Within r2SCAN, a dilute Ga impurity in L12 scandium trialuminide (remark: it replaces Al) is found to have a solution enthalpy at the solid solubility limit of -0.01 eV and a volume change ΔV of -0.8 Å³ per solute atom.